First-principles data

trigonal TmMgAgAs2 in P3m1, No. 156, carriers: holes
functional: PBEsol, with HSE06's band energies
acoustic phonons' share of the holes' resistance, to the nearest 5%: 5 %
holes' density-of-states mass on HSE06's bands: 0.58 mₑ

trigonal ordered AgGa0.5Al0.5O2 in P-3m1, No. 164
functional: PBEsol, with HSE06's band energies
acoustic phonons' share of the holes' resistance, to the nearest 5%: 20 %
momentum relaxation time of holes: 11 fs
hole mobility along c, where the crystal is tetragonal, trigonal or hexagonal: 7 cm²/(V s)
hole mobility from full matrix elements, along the best axis: 11 cm²/(V s)
size of the Seebeck coefficient with 10¹⁸ holes per cm³, by that model: 730 μV/K
holes' density-of-states mass on HSE06's bands: 11.77 mₑ

hexagonal tungsten ditelluride in P63/mmc, No. 194, carriers: holes
functional: PBEsol, with HSE06's band energies
acoustic phonons' share of the holes' resistance, to the nearest 5%: 25 %
holes' density-of-states mass on HSE06's bands: 1.09 mₑ

B1 gallium nitride
functional: PBEsol, with HSE06's band energies
acoustic phonons' share of the holes' resistance, to the nearest 5%: 35 %
momentum relaxation time of holes: 32 fs
hole mobility from full matrix elements, along the best axis: 92 cm²/(V s)
size of the Seebeck coefficient with 10¹⁸ holes per cm³, by that model: 650 μV/K
holes' density-of-states mass on HSE06's bands: 5.40 mₑ
weighted hole mobility: 1200 cm²/(V s)

hexagonal boron nitride in P-6m2, No. 187, carriers: holes
functional: PBEsol, with HSE06's band energies
acoustic phonons' share of the holes' resistance, to the nearest 5%: 10 %
holes' density-of-states mass on HSE06's bands: 6.02 mₑ